First-principles data

a freestanding ZrO₂ membrane with (101) faces and 5 cation layers, derived from the tetragonal P42/nmc polymorph (indexed on a 3.6 × 3.6 × 5.2 Å cell, in-plane lattice relaxed, with areas as cut, bare) was studied in LDA on r2SCAN+rVV10 geometries (remark: not checked against measurements), where its specific surface energy (mean of both faces) equals 1.16 J m-2, its energy with respect to the bulk monoclinic (P21/c) phase equals 383.2 meV per cation, its ΔE_bulk of the parent phase relative to the m-phase (P21/c) equals 54.7 meV per cation and its absolute value of the vacuum-level discontinuity across the film equals 0.00 eV.
Within LDA on r2SCAN+rVV10 geometries, an unsupported c-HfO₂(111) film (P4̄3m, 5 cation layers) (at -4.5% biaxial strain, bare, held to its symmetry) (remark: not checked against measurements; keeps its phase only while its symmetry is held) is found to have a specific surface energy (mean of both faces, relative to the equally strained crystal) of 0.99 J m-2, an E − E_bulk(monoclinic P21/c, unstrained) of 457.8 meV per cation and a vacuum level on the side the polarization points toward minus that on the opposite side of 0.34 eV.
a free-standing (110) film of 4 cation layers cut from rutile (P42/mnm) TiO2 (2×1 cell, with 1 NH3 taken up on each face per 38 Å² cell) was studied in r2SCAN on r2SCAN+rVV10 geometries (remark: not checked against measurements), where its specific surface energy (mean of both faces, relative to the crystal and free NH3 at 0 K) equals 0.16 J m-2 and its reaction energy per NH₃ taken up by the bare film (negative if exothermic) equals -1.042 eV.
Within one-shot HSE06 on r2SCAN+rVV10 orbitals and geometries, an unsupported (0001) slab of corundum-type α-Al₂O₃ (space group R3̄c) containing 4 cation layers (indexed on a 4.8 × 4.8 × 13.0 Å cell, bare) (remark: not checked against measurements) is found to have a specific surface energy (mean of both faces) of 1.75 J m-2 and an energy relative to the bulk α (corundum, R-3c) phase of 533.2 meV per cation.
Within LDA on r2SCAN+rVV10 geometries, a slab model of the monoclinic Hf₀.₅Zr₀.₅O₂ (1̄01) surface (P21/c, free-standing, 8 cation layers) (Hf and Zr in alternate planes, with 2 H2O taken up on each face per 35 Å² cell) (remark: the same calculation in r2SCAN+rVV10 missed its lab check) is found to have a specific surface energy (mean of both faces, relative to the crystal and free H2O at 0 K) of -0.04 J m-2 and a reaction energy per H₂O taken up by the bare film (negative if exothermic) of -1.766 eV.
The (5 1̄ 1) free surface of RuAl in Pm3̄m (unreconstructed, vicinal to Al-ended (100), lowest-energy edge termination in PBEsol at midway chemical potentials, whose least coordinated atom is Al with 6 neighbours, stoichiometric) was studied in DFT (PBEsol) (remark: not checked against measurements), where its specific surface energy (chemical potentials midway between the pure elements' limits) equals 1.78 J m-2.
Within r2SCAN+rVV10//rev-vdW-DF2, the (110) Mo₅Si₃ surface in I4/mcm (outer planes as cut: Mo2/Si/Mo2/Si2 at depths of 0.0/0.9/1.0/2.1 Å, axes: 9.7 × 9.7 × 4.9 Å) (remark: not checked against measurements) is found to have a specific surface energy (at mid-range chemical potentials) of 3.56 J m-2.